Computed values

Task: estimate the r2SCAN result for a (10-10) slab of OZr3 (space group R-3c).
Answer: surface energy 1.94 J/m²

Q: What does r2SCAN give for a (302) slab of RhSbY2 (space group Pnma)?
A: The surface energy is 1.05 J/m².

Q: What does r2SCAN give for a (10-10) slab of Li5N4Ni4 (space group P-6m2) (no spin)?
A: The surface energy is 0.37 J/m².

Q: What does r2SCAN give for a (332) slab of BeCo2 (space group I4/mcm)?
A: The surface energy is 2.60 J/m².

Task: estimate the r2SCAN result for a (100) slab of Co3Fe4Ni (space group Im-3m).
Answer: surface energy 2.70 J/m²

Q: What does r2SCAN give for the (010) surface of Sr2FeRuO6 (space group P1) (remark: may be polar)?
A: The surface energy is 1.42 J/m².

Q: What does r²SCAN+rVV10 give for a (110) slab of CdCs2I6Sr (space group I4/m) (another cut)?
A: The surface energy is 0.30 J/m².

Q: What does r2SCAN give for the (100) surface of NdNiSb (space group F-43m) (no spin) (remark: may be polar)?
A: The surface energy is 1.13 J/m².

Q: What does r2SCAN give for a (110) slab of Ag2CdS3SeSi (space group Cm)?
A: The surface energy is 0.44 J/m².

Q: What does PBEsol give for a (10-13) slab of CCr2Ge (space group P6_3/mmc) (no spin)?
A: The surface energy is 2.07 J/m².

Task: estimate the PBEsol result for the (110) surface of Ca4MgCo (space group F-43m) (no spin).
Answer: surface energy 0.67 J/m²

Task: estimate the r2SCAN result for a (21-30) slab of GaMn3Sn4Zr3 (space group P6_3/mmc).
Answer: surface energy 1.36 J/m²

Task: estimate the PBEsol result for the (001) surface of Th4CoPd14In (space group C2/m).
Answer: surface energy 1.45 J/m²

Q: What does r2SCAN give for a (01-15) slab of C3Cr2Nb2 (space group R-3m)?
A: The surface energy is 1.97 J/m².

Task: estimate the r²SCAN+rVV10 result for a (100) slab of Au2Ba4BiSb (space group P4/mmm).
Answer: surface energy 0.61 J/m²

Task: estimate the r2SCAN result for a (100) slab of spinel Cr4CuFeS8 (remark: may be polar).
Answer: surface energy 0.72 J/m²

Q: What does r²SCAN+rVV10 give for the (221) surface of Cu3In3Ga2P2S6 (space group P-42c) (remark: may be polar)?
A: The surface energy is 0.89 J/m².

Task: estimate the r2SCAN result for a (111) slab of CsFeSe2 (space group C2/c).
Answer: surface energy 0.28 J/m²

Q: What does r²SCAN+rVV10 give for a (20-1) slab of AgGaSTe (space group Cc)?
A: The surface energy is 0.47 J/m².

Q: What does r2SCAN give for a (101) slab of chalcopyrite N2NaP (space group I-42d) (remark: may be polar)?
A: The surface energy is 1.99 J/m².

Q: What does r2SCAN give for a (010) slab of Ba4FMn2O11SbTa (space group Cm)?
A: The surface energy is 1.12 J/m².

Task: estimate the r²SCAN+U result for the (100) surface of LaMoO3 (space group Pnma).
Answer: surface energy 1.48 J/m²

Task: estimate the r2SCAN result for the (001) surface of CrMnFeC (space group Pna21).
Answer: surface energy 2.07 J/m²

Task: estimate the r2SCAN result for a (111) slab of CsInPt2 (space group C2/c).
Answer: surface energy 0.11 J/m²